First-principles data

With HSE06 hybrid DFT, we obtain for PdTiF6 (R-3) an electronic permittivity of 2.75, a refractive index of 1.66, a birefringence of 0.040, a reflectance below the gap of 0.061 and an electronic polarisability of 9.51 Å³ per formula unit.

Calculations on Na2LiAlP2 (Cmce) with r2SCAN meta-GGA yield an electronic permittivity of 6.07, an ionic permittivity of 5.84, a refractive index of 2.46, a birefringence of 0.251, a reflectance below the gap of 0.178 and an electronic polarisability of 16.9 Å³ per formula unit.

Calculations on smithsonite (zinc carbonate) (R-3c) with HSE06 hybrid DFT yield an electronic permittivity of 3.10, a refractive index of 1.76, a birefringence of 0.212, a reflectance below the gap of 0.076 and an electronic polarisability of 4.59 Å³ per formula unit. Experimentally, it has a refractive index of 1.7 and a size of the birefringence of 0.23 (smithsonite, at 589 nm).

With r2SCAN meta-GGA, we obtain for Sr2SiO3Cl2 (I4/m) an electronic permittivity of 2.86, an ionic permittivity of 5.77, a refractive index of 1.69, a birefringence of 0.025, a reflectance below the gap of 0.066 and an electronic polarisability of 13.7 Å³ per formula unit.

With HSE06 hybrid DFT, we obtain for double perovskite strontium yttrium ruthenate an electronic permittivity of 4.77, a refractive index of 2.18, a birefringence of 0.017, a reflectance below the gap of 0.138 and an electronic polarisability of 18.2 Å³ per formula unit.

With r2SCAN meta-GGA, we obtain for LiMoS2 (P-1) an electronic permittivity of 11.6, an ionic permittivity of 3.68, a refractive index of 3.40, a birefringence of 1.322, a reflectance below the gap of 0.298 and an electronic polarisability of 11.5 Å³ per formula unit.

Calculations on Ag2Sc2SnS6 (C2/m) with r2SCAN meta-GGA yield an electronic permittivity of 7.83, a refractive index of 2.80, a birefringence of 0.188, a reflectance below the gap of 0.224, an electronic polarisability of 39.1 Å³ per formula unit and a highest polar longitudinal frequency of 364 cm-1.

Calculations on scandium oxysulfide (P63/mmc) with HSE06 hybrid DFT yield an electronic permittivity of 5.35, a refractive index of 2.31, a birefringence of 0.009, a reflectance below the gap of 0.157 and an electronic polarisability of 9.56 Å³ per formula unit.